## Fe4Pt2Pd2Ni, (100) film, about 11 Å thick (on the ordered crystal's own axes), with Ag for the outermost Pd
rMS-RPBEl results
net magnetization: 1.6 μB/atom

## MgRhSi₂ (space group Cmcm, #63)
DFT-HSE06 results
remark: doubtful: it includes the strain energy of another functional's geometry
formation energy per atom: -0.6 eV/atom